{"formula": "Mg₂SeS", "sg": "Pmc2₁", "xc": "PET-OMat-S (machine-learned potential)", "mixing energy relative to MgSe and MgS in the P63mc structure [meV per atom]": 4.658}